compound & space group & system & functional & remark & surface energy per unit area [J/m^2] \\
\hline
LaRuSn(001) slab & C2/m, No. 12 & 9.9 Å film & DFT (PBEsol) & - & 0.87 \\
SrAu$_4$CuGa$_2$(10$\bar{1}$0) slab & R$\bar{3}$m, No. 166 & 3.8 Å film & r2SCAN meta-GGA & - & 0.88 \\
TiIrPt(11$\bar{2}$0) slab & P6$_3$/mmc, No. 194 & 8.7 Å film & r2SCAN meta-GGA & - & 2.02 \\
VRh$_3$(0001) slab & P6$_3$/mmc, No. 194 & 10.7 Å film & PET-OMat-S (machine-learned potential) & - & 2.11 \\
Zr$_6$C$_5$O(010) slab & C2/m, No. 12 & 9.9 Å film & DFT (PBEsol) & - & 3.98 \\
RuRhZnSn(110) slab & F$\bar{4}$3m, No. 216 & 8.7 Å film & DFT (PBEsol) & - & 1.80 \\
IrRh$_4$(110) slab & I4/m, No. 87 & 8.5 Å film & PET-OMAD-S (machine-learned potential) & - & 2.75 \\
ScNiSn(10$\bar{1}$0) slab & P$\bar{6}$2m, No. 189 & 12.3 Å film & MACE-MPA-0 (machine-learned potential) & - & 1.36 \\
BaSr$_3$S$_4$(110) slab & P4/mmm, No. 123 & 6.1 Å film & HISS & doubtful: it includes the strain energy of another functional's geometry & 0.38 \\
Pd$_3$Ag$_8$(100) slab & C2/m, No. 12 & 8.6 Å film & PET-OMat-S (machine-learned potential) & - & 1.04 \\
V2W & P-3m1 & (10-10) surface, 14.7 Å film & r2SCAN meta-GGA & - & 3.13 \\
La$_2$Rh$_2$Pd(100) slab & P4/mbm, No. 127 & 7.4 Å film & HSE06 hybrid DFT & doubtful: it includes the strain energy of another functional's geometry & 1.13 \\
NiCu(001) slab & C2/m, No. 12 & 7.7 Å film & MEAM (force field) & - & 1.74 \\
BaPt$_2$GeBi(100) slab & P2$_1$/m, No. 11 & 4.8 Å film & r2SCAN+SOC & - & 0.55 \\
Fe$_2$Pt$_3$(010) slab & Fdd2, No. 43 & 6.5 Å film & MS-PBEl & doubtful: it includes the strain energy of another functional's geometry & 2.22 \\
Ti4TaAl5 & P2/m & (110) surface, 7.7 Å film & optB88-vdW & doubtful: it includes the strain energy of another functional's geometry & 2.09 \\
CoPt$_3$(100) slab & I4/mmm, No. 139 & 5.7 Å film & WC & doubtful: it includes the strain energy of another functional's geometry & 2.59 \\
CsNa$_5$Bi$_2$(11$\bar{2}$0) slab & P3m1, No. 156 & 10.9 Å film & SevenNet-l3i5 (machine-learned potential) & - & 0.21 \\
Au$_3$Ag$_8$(100) slab & C2/m, No. 12 & 13.1 Å film & SevenNet-l3i5 (machine-learned potential) & - & 0.97 \\
ZrRh5In4 & P4/mmm & (110) surface, 4.6 Å film & r2SCAN meta-GGA & - & 1.32 \\
NiCuAl$_3$(11$\bar{2}$0) slab & R3m, No. 160 & 6.9 Å film & r2SCAN+rVV10 & - & 1.63 \\
CaPd$_4$Sn$_2$(101) slab & I4/mcm, No. 140 & 8.7 Å film & r2SCAN meta-GGA & - & 1.17 \\
LiNbO3-type magnesium metastannate(11$\bar{2}$0) slab & - & 10.5 Å film & HSE06 hybrid DFT & - & 1.66 \\
SrMg$_2$InGe(100) slab & I4mm, No. 107 & 9.1 Å film & DFT-LDA & doubtful: it includes the strain energy of another functional's geometry & 0.91 \\
MgAgCu$_2$(100) slab & I$\bar{4}$m2, No. 119 & 3.8 Å film & EAM (force field) & - & 0.88 \\
La$_4$InGa$_2$(10$\bar{1}$1) slab & R$\bar{3}$m, No. 166 & 4.5 Å film & PET-OMat-S (machine-learned potential) & - & 0.68 \\
MgSnFeF$_6$(100) slab & C2, No. 5 & 7.9 Å film & DFT (PBEsol) & - & 0.38 \\
GdPt$_2$In(10$\bar{1}$0) slab & P6$_3$/mmc, No. 194 & 3.9 Å film & r2SCAN meta-GGA & doubtful: it includes the strain energy of another functional's geometry & 1.66 \\
Sr$_2$SbBr(101) slab & I4$_1$/amd, No. 141 & 11.6 Å film & r2SCAN+D4+SOC & - & 0.47 \\
TaMo(110) slab & P4mm, No. 99 & 9.0 Å film & r2SCAN+SOC & doubtful: it includes the strain energy of another functional's geometry & 2.89 \\
RuRh2Ga3 & P4/mmm & (110) surface, 8.5 Å film & HSE06 hybrid DFT & doubtful: it includes the strain energy of another functional's geometry & 1.82 \\
ZrMoGe(100) slab & Pnma, No. 62 & 3.5 Å film & HSE06 hybrid DFT & doubtful: it includes the strain energy of another functional's geometry & 2.59 \\